At the B3LYP-D4/C-PCM level, the first intermediate in the aqueous cleavage of the Ti-N bond of TiF3-NH2 (a cluster model of the oxidised surface of a nitride of Ti) by H3PO4 (3 further explicit waters, etchant at 1 mol/L, a path on which the metal first binds the new group; at this point: with the bond whole and a new group other than water on the metal) shows a length of the Ti–N bond to the leaving group of 2.185 Å.

At the ωB97X-D3(BJ) level, the gas-phase ligand exchange Ti(CH3)Cl3 + SiH3N(CH3)2 → Ti(N(CH3)2)(CH3)Cl2 + SiH3Cl shows a r_Ti–N (new bond in product 1) of 1.83 Å, a Ti–N Mayer bond order in the first product (new bond) of 1.17, a first product's Hirshfeld charge on titanium of 0.47 e, a newly formed Si–Cl bond distance in product 2 of 2.05 Å, a Si–Cl Mayer bond order in the second product (new bond) of 1.13 and a Hirshfeld atomic charge of Si in the second reaction product of 0.34 e.

According to B3LYP-D4/C-PCM, aqueous-phase Ti(OH)$_3$-NH$_2$ (initial state, bond at the dash not yet attacked) has a length of the Ti–N bond to the leaving group of 2.144 Å.